1. Cu2 S4 Si1 Sr1 (space group I-42m), +2.4% biaxial strain in the (001) plane: SevenNet-0 (machine-learned potential) E_strain 4.873 meV per atom, mean in-plane stress σ_∥ (positive = tensile) 1.714 GPa
2. InGa6P7 (space group Imm2), +1.6% biaxial strain in the (001) plane: DFT-PBEsol E_strain 4.214 meV per atom, mean in-plane stress σ_∥ (positive = tensile) 1.991 GPa
3. Y2O2Se (space group P-3m1), +3.6% biaxial strain in the (0001) plane: DFT-r2SCAN E_strain 28.09 meV per atom, mean in-plane stress σ_∥ (positive = tensile) 6.856 GPa
4. Cd1 Pb3 S1 Se3 (space group Imm2), +1% biaxial strain in the (001) plane, other dimensions held: rVV10 E_strain 2.263 meV per atom, mean in-plane stress σ_∥ (positive = tensile) 1.253 GPa
5. Mg3ZnO4 (space group P4/mmm), -4.5% uniaxial strain along [100]: rigid-ion Morse (force field) E_strain 17.36 meV per atom, uniaxial stress (tension positive) -13.54 GPa
6. As6 Ga5 In1 (space group P31m), -1.5% uniaxial strain along [11-20]: MACE-MPA-0 (machine-learned potential) E_strain 1.316 meV per atom, uniaxial stress (tension positive) -1.137 GPa
7. Ba1 Bi2 S5 Sr1 (space group Cm), +3.6% shear strain between [100] and [010]: DFT-PBEsol E_strain 2.742 meV per atom, shear stress component 0.852 GPa
8. Al4 In2 P3 Sb3 (space group P3m1), -3% biaxial strain in the (11-20) plane, other dimensions held: DFT-PBEsol E_strain 21.44 meV per atom, mean in-plane stress σ_∥ (positive = tensile) -4.604 GPa
9. Ba1 Li2 O4 Ti1 (space group I-42m), +0.75% uniaxial strain along [001]: rigid-ion Morse (force field) E_strain 0.207 meV per atom, uniaxial stress (tension positive) 0.656 GPa
10. MgZnO2 (space group Pmmn), -1.5% biaxial strain in the (100) plane: DFT-r2SCAN E_strain 5.161 meV per atom, mean in-plane stress σ_∥ (positive = tensile) -5.749 GPa
11. Ca1 Ge2 Se4 Sr1 (space group P2/m), +2.4% biaxial strain in the (001) plane: WC E_strain 7.182 meV per atom, mean in-plane stress σ_∥ (positive = tensile) 1.846 GPa
12. cubic gallium(III) antimonide, +3.6% shear strain between [001] and [110]: DFT-PBEsol E_strain 4.284 meV per atom, shear stress component 1.382 GPa
13. Br6 Ca1 La1 Na1 (space group P3), -2.25% biaxial strain in the (11-20) plane: PET-OMat-S (machine-learned potential) E_strain 3.955 meV per atom, mean in-plane stress σ_∥ (positive = tensile) -0.969 GPa
14. Ba1 N4 Sn2 Sr1 (space group I-4), +0.5% uniaxial strain along [110]: DFT-r2SCAN E_strain 0.059 meV per atom, uniaxial stress (tension positive) 0.220 GPa
15. Al1 Ga2 Ir3 (space group P4/mmm), +0.75% biaxial strain in the (001) plane: SevenNet-0 (machine-learned potential) E_strain 0.507 meV per atom, mean in-plane stress σ_∥ (positive = tensile) 0.804 GPa
16. Al6 As3 Ga1 P4 (space group R3m), -2% biaxial strain in the (11-20) plane: GFN1-xTB (tight binding) E_strain 7.337 meV per atom, mean in-plane stress σ_∥ (positive = tensile) -2.740 GPa